(110) surface of molybdenum with a 2×1 superstructure of oxygen in threefold hollows at half-monolayer coverage, O atom (bonded to Ru, and to 3 Mo of the surface; one of 3 alike) of intact adsorbed RuO4, adsorbed at an areal density of 0.89/nm² | r2SCAN+rVV10 (remark: partly dissociated, with a bond stretched by over 18%; at best metastable, as a reacted form is lower; a bond of the surface opens) | O-Ru bond distance 2.06 Å | shortest O–Mo_surf bond distance 2.07 Å | largest O(adsorbate)–Mo(surface) bond distance 2.18 Å | z − z(top heavy atom of the adsorbate-free surface) 0.2 Å
amorphous SiO2 with 2.1 OSiMe3 and 2.1 OH per nm², O atom (in O4Ru; bonded to Ru, and to C of the surface) of reacted RuO4 (turned into CH3O4Ru (with CH3 from the slab, on Si)), adsorbed at an areal density of 0.69/nm² | r2SCAN+rVV10 (remark: one small patch, and a learned potential made the glass; the surface is metastable, as it has a lower form; other products may be lower) | O-Ru bond distance 1.87 Å | adsorbate–surface O–C bond length 1.42 Å | z − z(top heavy atom of the adsorbate-free surface) -0.8 Å
(0001) face of ruthenium with 25% of its hcp hollows filled by oxygen in a 2×2 superstructure, surface O atom (bonded to Ru, and to 2 Si of the adsorbate; 1.0 Å above the adsorbate-free surface's top heavy atom) beside reacted trisilylamine (split into H4NSi3 (on O and Ru) and 5 × H (on Ru)), adsorbed at an areal density of 0.99/nm² | r2SCAN+rVV10 (remark: other products may be lower) | O-Ru bond distance 2.23 Å | distance from surface O to the bonded Si atom of the adsorbate 1.72 Å
fluorinated monoclinic HfO2(-111) surface (18.3 F/nm²), O atom (bonded to Ru; one of 3 alike) of intact adsorbed RuO4, adsorbed at an areal density of 0.76/nm² | r2SCAN+rVV10 (remark: the surface is metastable, as it has a lower form; a bond of the surface opens) | O-Ru bond distance 1.67 Å | z − z(top heavy atom of the adsorbate-free surface) 2.7 Å